With r²SCAN, we obtain for Li2Cd3 in No. 127 a magnetic moment of 0.00 μ_B/atom.
With r2SCAN+D4, we obtain for anticotunnite lithium sulfide a magnetic moment of 0.00 μ_B/atom.
Calculations on LiGa2Al in No. 123 with r²SCAN yield a magnetic moment of 0.00 μ_B/atom.
Calculations on Ba3Sr2Ge3 in I-42m with r²SCAN yield a magnetic moment of 0.00 μ_B/atom.